Computed values

Crystal  Space group  System  Method  Remark  me* [m_0]
defect chalcopyrite In2Te4Zn  -  -  PBE  -  0.09
ordered Na0.25Li0.75BO2  P1  -  PBEsol  -  0.62
Al3Ga3P4Sb2  Cm  -  PBEsol  -  0.38
YScAlN3  C2/c  -  revPBE  -  0.32
Cl2InTe2Y  Pc  -  PBE+D3(BJ)  doubtful  1.17
GeHg2O4  Fddd  two-dimensional structure, 1 layer  PBE+D3  -  0.61
GeBiSbTe4  R3m  -  r2SCAN+rVV10  -  0.11
Ca2ZnCdO4  P-42m  -  vdW-DF2  -  0.30
ordered W0.5Mo0.5S2  Cm  two-dimensional structure, 1 layer  LDA  -  0.42
AsB2Cs2O16P3Zn2  P1  -  PBE  -  0.76
BrClF2Rb4  P4/m  -  PBEsol  -  0.42
ordered In0.5Ga0.5AlO3  Cm  -  PBE  -  0.28